Calculated properties

Q: What does OFR2 give for orthorhombic OsPZr [Pnma]?
A: The net magnetic moment is 0.00 μB/atom.

Task: estimate the HSE result for rhombohedral AsCsNiO4 [R-3].
Answer: net magnetic moment 0.00 μB/atom

Q: What does r²SCAN give for tetragonal FePt4 [I4/m]?
A: The net magnetic moment is 0.96 μB/atom.

Task: estimate the r²SCAN result for tetragonal zinc gallium sulfide [P-42m].
Answer: net magnetic moment 0.00 μB/atom

Q: What does r²SCAN give for orthorhombic Mn6Mo5Si8 [Pnma] (remark: the magnetic order is undecided)?
A: The net magnetic moment is 0.78 μB/atom.

Task: estimate the r²SCAN result for hexagonal NiScSn [P-62c].
Answer: net magnetic moment 0.00 μB/atom

Q: What does r²SCAN give for triclinic Bi15PdS48Sc16 [P1] (remark: the magnetic order is undecided)?
A: The net magnetic moment is 0.01 μB/atom.

Task: estimate the r²SCAN+rVV10 result for orthorhombic PaRb3Se4 [Cmmm].
Answer: net magnetic moment 0.00 μB/atom

Task: estimate the r²SCAN result for tetragonal As2BaCuMn [I-4m2].
Answer: net magnetic moment 0.80 μB/atom

Q: What does r²SCAN+rVV10 give for Gd4Sb3 [I-43d]?
A: The net magnetic moment is 4.43 μB/atom.

Task: estimate the r²SCAN+rVV10 result for monoclinic GaMg2N4Sb [Pc].
Answer: net magnetic moment 0.00 μB/atom

Q: What does r²SCAN give for hexagonal GeLiY [P-62m]?
A: The net magnetic moment is 0.00 μB/atom.